vdW-DF3-opt1 predicts that AgCdGeNaSe4 in I-4, tetragonal (remark: doubtful: the cell and its end members may not have kept one structure) has an energy relative to the composition-weighted average of Na2CdGeSe4 and Ag2CdGeSe4 in their I-4 forms of -6.604 meV/atom.